{"formula": "tantalum diselenide", "case": "nanosheet, 2L, θ = 180°, Se atop Se", "xc": "LDA", "calculated electronic band gap [eV]": 0.00}